formula & symmetry & case & experimental value & functional & computed electronic band gap [eV] \\
\hline
SiZrN$_{2}$ & P4/mmm & - & - & optB86b-vdW & 0.0 \\
AlGa$_{5}$PAs$_{5}$ & P3m1 & - & - & HSE06@PBE & 1.2 \\
magnesium silicon nitride (MgSiN$_{2}$) & R3m & - & MgSiN2 (Pna21): band gap = 5.6 eV (X-ray emission and absorption) & DFT-PBEsol & 1.5 \\
silica (SiO$_{2}$) & Cc & pressurized to 6 GPa & SiO2 (amorphous, fused silica) at ambient pressure: band gap = 9.0 eV (298 K) & HSE06@PBE & 7.9 \\